Simulation summary

compound & symmetry & functional & result \\
\hline
tetragonal La$_5$PTe$_4$ & I4/mmm & r2SCAN+rVV10 & EFG V$_{zz}$ (P) -2.98 ×10²¹ V/m²; asymmetry parameter of the electric field gradient at P 0.00 \\
C15H15Br2NO4 & P-1 & r2SCAN+rVV10 & m$_e$* at 19° from the (010) plane normal 9.4 m_0; effective mass m$_n$* for electrons 16° away from the a axis 23 m_0 \\
monoclinic NaBr·2H$_2$O & P2$_1$/c & HSE06 & computed band-gap energy 5.74 eV \\
Rb$_2$Fe(SO$_4$)$_2$·6H$_2$O Tutton salt & - & r2SCAN+U & stiffness coefficient c$_{44}$ 9.5 GPa; stiffness coefficient c$_{55}$ 14.0 GPa; stiffness coefficient c$_{66}$ 6.9 GPa; stiffness coefficient c$_{15}$ -6.6 GPa; stiffness coefficient c$_{25}$ 1.1 GPa; stiffness coefficient c$_{35}$ -3.3 GPa \\
tetragonal CrNi$_9$Ge$_2$ & P4/mmm & r2SCAN & formation energy from the elements -0.14 eV per atom \\
orthorhombic PdAg$_{14}$Au & Amm2 & r2SCAN & Ag–Ag nearest-neighbor distance 2.88 Å; shortest Ag–Au distance 2.88 Å; shortest Pd–Ag distance 2.88 Å \\
monoclinic ordered La$_2$AsTe$_{0.5}$Se$_{0.5}$ & P2/m & r2SCAN+rVV10 & bulk modulus 69 GPa \\
hexagonal BaHgSn & P6$_3$/mmc & r2SCAN & imaginary part of the interband dielectric function at 3 eV 12; imaginary part of the interband dielectric function at 5 eV 6.4 \\
hexagonal MgPdPt & P6$_3$/mmc & r2SCAN & plasma frequency ω$_p$ 4.21 eV; rms electron group velocity at E$_F$ 4.15 ×10⁵ m/s; product of electrical resistivity ρ and carrier mean free path λ 13.9 ×10⁻¹⁶ Ω m²; ω$_p$,min 3.71 eV; highest plasma frequency ω$_p$ in any direction 5.07 eV; product of resistivity and electron mean free path along the most favourable axis 9.49 ×10⁻¹⁶ Ω m² \\
monoclinic sodium copper trifluoride & P2$_1$/c & r2SCAN & computed band-gap energy 0.98 eV \\
HfZr5N6 & C2/m & r2SCAN & average net Bader charge per Hf atom 2.14 e; average net Bader charge per Zr atom 1.96 e; average net Bader charge per N atom -1.99 e \\
tetragonal Ca$_2$MgRh$_4$Ga$_3$ & P$\bar{4}$m2 & r2SCAN & abs. cross section per particle volume (small sphere in water, 400–700 nm) 20 μm²/μm³; abs. cross section per particle volume (small sphere in water, 700–1350 nm) 5.3 μm²/μm³ \\
Fr5AuH4 & Immm & r2SCAN+rVV10 & 5d-projected electron count per Au site in the occupied bands 9.9; barycentre of the filled part of the Au 5d band referenced to the valence band edge E$_v$ -2.57 eV; 1s-projected electron count per H site in the occupied bands 1.6; barycentre of the filled part of the H 1s band referenced to the valence band edge E$_v$ -0.67 eV \\
hexagonal Hf$_4$AuC$_3$ & P6$_3$/mmc & r2SCAN & density of states at the Fermi energy 0.46 per eV per atom \\
C6H4Cl2CuN2S & P21/m & r2SCAN+rVV10 shifted to the HSE06 gap & refractive index along a* (λ = 589 nm) 1.81; refractive index n along [010] at λ = 589 nm 2.14; n$_c$(589 nm) 2.32 \\
rhombohedral La$_2$FeAlO$_6$ & R$\bar{3}$ & r2SCAN+U & Θ$_{CW}$ -67 K \\